First-principles data

[PBE+U] Mg2Cr3O8 (P63mc): net magnetization = 0.46 Bohr magnetons per atom
[DFT-PBE] ordered Sr0.5Ca0.5MnBi2 (P4mm), -2.4% uniaxial deformation along [100] (remark: not the ground state): net magnetization = 0.99 Bohr magnetons per atom
[DFT-r2SCAN] BiFeVO5 (P-1): net magnetization = 0.50 Bohr magnetons per atom
[DFT-r2SCAN] CrAu4 (I4/m): net magnetization = 0.82 Bohr magnetons per atom
[DFT (LDA)] V3Ga (vanadium-gallium) (P63/mmc): net magnetization = 0.00 Bohr magnetons per atom
[DFT-PBE] ordered CrW0.5Mo0.5N2 (Pmm2), (001) in-plane biaxial strain of +1.5%: net magnetization = 0.36 Bohr magnetons per atom
[DFT-PBE] MnFePdNi (Pmmm): net magnetization = 1.83 Bohr magnetons per atom
[DFT-r2SCAN] Fe2NiF6 (P42/mnm): net magnetization = 0.00 Bohr magnetons per atom
[DFT-PBE] ordered CoGe0.5Si0.5 (Pmma), at the lattice parameters of Pt2GeSi: net magnetization = 0.38 Bohr magnetons per atom
[HSEsol] TiCr2NbO8 (Cmmm), at the lattice parameters of TiRu2NbO8: net magnetization = 0.42 Bohr magnetons per atom
[DFT-PBE] GeReSe4 (P3m1), pressurized to 0.5 GPa: net magnetization = 0.12 Bohr magnetons per atom
[DFT-PBE] Ba3Ru2O7 (I4/mmm): net magnetization = 0.35 Bohr magnetons per atom